DFT (PBE) predicts that In2GaSb2P (Cm) has a calculated bandgap energy of 0.00 eV.
DFT (PBEsol) predicts that In3AlAs4 (P3m1) (remark: doubtful: the gap is so narrow that the bands may be crossed or inverted) has a calculated bandgap energy of 0.05 eV.
PW91 predicts that cubic perovskite PbTiO3 has a calculated bandgap energy of 1.66 eV.
GW (G0W0 from PBE) gives Ge2SnMgO4 (P4mm) (at a pressure of 3 GPa) a calculated bandgap energy of 2.17 eV.
DFT-LDA gives In3Al2P4Sb (Cm) a calculated bandgap energy of 0.75 eV.
DFT-LDA predicts that GaAl (C2/m) (+3% (001) biaxial strain, out-of-plane dimension fixed) has a calculated bandgap energy of 0.00 eV.
DFT (PBE) gives CoNi2Si6 (I4/mmm) (at a pressure of 3 GPa) a calculated bandgap energy of 0.00 eV.
WC predicts that Li8PbO6 (R-3) (+0.8% [0001] uniaxial strain) has a calculated bandgap energy of 2.45 eV.
RPBE gives NiAs-type PtBi a calculated bandgap energy of 0.00 eV. Measurements on it find a band gap of 0 eV (B8_1, a metal, no gap).
DFT (PBE) predicts that Pd2IrNiGe2 (P-6m2) has a calculated bandgap energy of 0.00 eV.
r2SCAN meta-GGA gives HfTaMoSi6 (P2) (ε_biax = +3.6% in the (100) plane) a calculated bandgap energy of 0.00 eV.
HSE06@PBE predicts that ZnSe (P42/mnm) has a calculated bandgap energy of 2.48 eV. In the lab, ZnSe (phase not stated) shows a band gap of 2.7 eV (300 K, direct; zincblende and wurtzite not distinguished).
HSEsol predicts that beta-quartz GeO2 has a calculated bandgap energy of 5.13 eV. When GeO2 (amorphous) is measured, the optical gap is 5.6 eV (absorption edge, fused glass).
HSE06@PBE gives YAlO3 (R-3c) (-1.2% [0001] uniaxial strain) a calculated bandgap energy of 7.02 eV.
DFT (PBEsol) predicts that ScInO3 (I4/mcm) has a calculated bandgap energy of 1.62 eV.
TPSS gives ScGaN2 (R-3m) (on the lattice of ScInN2) a calculated bandgap energy of 1.50 eV.
DFT (PBEsol) gives a sheet of MnBi2Te4 (+0.8% biaxial strain in its plane) a calculated bandgap energy of 0.56 eV.
SCAN predicts that LaCuOSe (P4/nmm) (ε_biax = -1% in the (110) plane) has a calculated bandgap energy of 1.87 eV. In experiments on unstrained LaCuOSe (P4/nmm), the band gap is 2.8 eV (direct).
rev-vdW-DF2 predicts that IrNi3Si8 (R-3m) (+2.4% biaxial strain in the (0001) plane, other dimensions held) has a calculated bandgap energy of 0.00 eV.
LAK gives Pt3Ag (Pm-3m) (in the unit cell of Pt3Sn) a calculated bandgap energy of 0.00 eV.
GW (G0W0 from PBE) gives HfSSe (P3m1) a calculated bandgap energy of 1.32 eV.
DFT (PBEsol) gives YScAl2N4 (Pmm2) (ε_biax = -1.5% in the (100) plane) a calculated bandgap energy of 0.73 eV.
DFT (PBEsol) gives CuAlO2 (Pna21) (+1% biaxial strain in the (010) plane) a calculated bandgap energy of 0.62 eV.
WC gives SrGa2H2 (P-3m1) a calculated bandgap energy of 0.00 eV.
PBE+rVV10L gives hexagonal MnTe (ε_biax = -2% in the (0001) plane) a calculated bandgap energy of 0.00 eV. As measured, unstrained MnTe (NiAs type, P63/mmc) has a band gap of 1.3 eV (bulk crystal).
HSE06@PBE gives α-Ga2O3 (R-3c) (-2.4% biaxial strain in the (0001) plane) a calculated bandgap energy of 4.87 eV. As measured, unstrained Ga2O3 (α, corundum, R-3c) has a band gap of 5.1 eV.
PBE0@PBE gives MgCdS2 (P3m1) a calculated bandgap energy of 3.69 eV.
HSE06 hybrid DFT gives CdLiBi (P4/nmm) (in the unit cell of MgLiBi) a calculated bandgap energy of 0.00 eV.
WC+SOC gives Ga2PSb (R-3m) a calculated bandgap energy of 0.00 eV.
DFT (PBE) predicts that Mn (Fm-3m) (face-centered cubic starting structure) has a calculated bandgap energy of 0.00 eV. Experiment gives Mn (phase not stated) a band gap of 0 eV (a metal, no gap).
HSE06 hybrid DFT gives SnSiO4 (C2) a calculated bandgap energy of 4.87 eV.
DFT (PBEsol) predicts that GeSi3C4 (P3m1) (ε_biax = -0.5% in the (0001) plane) has a calculated bandgap energy of 1.85 eV.